Calculated properties

crystal & case & method & remark & result \\
\hline
α-cristobalite SiO2(101) with 4.9 single silanols per nm² & reaction O-H* + O-ZrCl3* → (O)2ZrCl2* + HCl (later ligand exchange; following O-H* + ZrCl4 → O-ZrCl3* + HCl; the grafted Zr is bonded to one O and one OH of the surface), 1.63 nm² cell & transition-state theory on r²SCAN+rVV10 & this method missed its lab check on barriers; the products lie above the transition state & lg(k/s⁻¹) at 100 °C 5.6; lg(k/s⁻¹) at 200 °C 7.2; lg(k/s⁻¹) at 300 °C 8.2; lg(k/s⁻¹) at 400 °C 8.9 \\
β-Si$_3$N$_4$(0001) with 6.0 × 10¹⁴ NH$_2$/cm² and 6.0 × 10¹⁴ NH/cm² & etch step (*N)2(*NH)SiCl + HF(g) → (*N)2(*NH)SiF + HCl(g) (HF replacing Cl), 1.50 nm² cell & transition-state theory on HSE06-D3(BJ)//r²SCAN+rVV10 with a CCSD(T) cluster correction & r2SCAN+rVV10 missed its lab check on barriers & decadic logarithm of the barrier-crossing rate constant in s⁻¹ from the adsorbed state at 25 °C -21.8; decadic logarithm of the barrier-crossing rate constant in s⁻¹ from the adsorbed state at 250 °C -6.6; decadic logarithm of the barrier-crossing rate constant in s⁻¹ from the adsorbed state at 600 °C 1.5 \\